Formula	System	Theory	Average H–Mg bond length over 4 bonds to the defect H [Å]	Total magnetic moment (spin contribution) [Bohr magnetons]
magnesium monoxide	H_i, q = -1, point group Td	r²SCAN	1.765	0